Simulation summary

free-standing (001) slab of polar orthorhombic (Pca21) HfO₂ with 6 cation layers, 26 Å² surface cell with NH occupying 2 of the O sites on each side, polar along [001], faces identified by polarization as cut
functional: r2SCAN+rVV10
remark: not checked against measurements; the film left that phase as it relaxed, and what it became depends on the search
relative change in interlayer spacing from the bulk value for cation layers 1 and 2 (layer 1 at the positive face of the polarisation): -0.9 %
relative change in interlayer spacing from the bulk value for cation layers 2 and 3 (layer 1 at the positive face of the polarisation): 3.6 %
relative change in interlayer spacing from the bulk value for cation layers 3 and 4 (layer 1 at the positive face of the polarisation): 3.4 %
relative change in interlayer spacing from the bulk value for cation layers 4 and 5 (layer 1 at the positive face of the polarisation): 3.6 %
relative change in interlayer spacing from the bulk value for cation layers 5 and 6 (layer 1 at the positive face of the polarisation): -0.9 %

a free-standing (101) film of 8 cation layers cut from polar orthorhombic (Pca21) ZrO2, polar axis c, at +3% biaxial strain, bare
functional: r2SCAN+rVV10
remark: this method missed its lab check; it may have no barrier to the lower form; only metastable
relative change in interlayer spacing from the bulk value for cation layers 1 and 2 (layer 1 at the positive face of the polarisation): -29.2 %
relative change in interlayer spacing from the bulk value for cation layers 2 and 3 (layer 1 at the positive face of the polarisation): 16.4 %
relative change in interlayer spacing from the bulk value for cation layers 3 and 4 (layer 1 at the positive face of the polarisation): -8.9 %
relative change in interlayer spacing from the bulk value for cation layers 4 and 5 (layer 1 at the positive face of the polarisation): 3.9 %
relative change in interlayer spacing from the bulk value for cation layers 5 and 6 (layer 1 at the positive face of the polarisation): -4.0 %
relative change in interlayer spacing from the bulk value for cation layers 6 and 7 (layer 1 at the positive face of the polarisation): 0.9 %

freestanding Hf₀.₅Zr₀.₅O₂ membrane with (010) faces and 6 cation layers, derived from the antipolar orthorhombic Pbca polymorph, indices based on a 10.0 × 5.2 × 5.1 Å unit cell, layered Hf/Zr ordering, bare surfaces
functional: r2SCAN+rVV10
remark: this method missed its lab check
interlayer relaxation between cation layers 1 and 2 relative to the bulk (numbered from the surface with the higher vacuum level): -3.9 %
interlayer relaxation between cation layers 2 and 3 relative to the bulk (numbered from the surface with the higher vacuum level): 0.5 %
interlayer relaxation between cation layers 3 and 4 relative to the bulk (numbered from the surface with the higher vacuum level): -0.1 %
interlayer relaxation between cation layers 4 and 5 relative to the bulk (numbered from the surface with the higher vacuum level): 0.7 %
interlayer relaxation between cation layers 5 and 6 relative to the bulk (numbered from the surface with the higher vacuum level): -2.5 %